- monoclinic (P21/c) Hf0.5Zr0.5O2 with Si on 3.12% of the cation sites, stress-free, one quasi-random Zr16Hf15SiO64 cell: DFT-PBEsol mean static k value at fixed strain 19.2, minimum principal value of the static relative permittivity tensor at fixed strain 16.1, intermediate principal component of the static permittivity tensor (clamped) 19.6, maximum principal static dielectric constant, strain-clamped 21.9
- amorphous InGaZnO4 (cooled at 270 K/ps), O atom (bonded to 1 In, 1 Ga and 2 Zn; 2.82 Å from the defect) at interstitial H (charge -1; as H on metal; nearest metals Zn at 1.7 Å, Zn at 1.7 Å, Zn at 2.4 Å, Zn at 2.5 Å and Zn at 3.0 Å): LAK on r2SCAN geometries (remark: such values missed their lab check; a learned potential made the glass; usually not the lowest form at this charge) ¹⁷O quadrupolar coupling constant C_Q 3.38 MHz
- (-111) crystal plane of beta-phase ZrF4, as a surface, reaction ZrCl2* + F* + SiCl4(g) → ZrCl3* + SiFCl3(g) at a top Zr atom (originally bonded to 6 F), 1.80 nm² cell: rev-vdW-DF2//r2SCAN+rVV10 (remark: not checked against measurements; a state may be metastable) reaction energy of ligand uptake -0.01 eV
- clean β-Si3N4(0001) slab, N atom (in C2H6N; bonded to 2 C, and to Si of the surface) of the adsorbed product of the step SiMe3(NMe2) → SiMe3* + NMe2*, coverage 0.67 per nm²: PBEsol ΔSCF on r2SCAN+rVV10 geometries (remark: its lab check passed, but had no case like this; the surface is metastable, as it has a lower form; the product may have lower forms) N 1s binding energy (referenced to the vacuum level of the adsorbate-free surface, calibrated to one measured line) 403.95 eV, N 1s core-level shift with respect to the substrate line 1.14 eV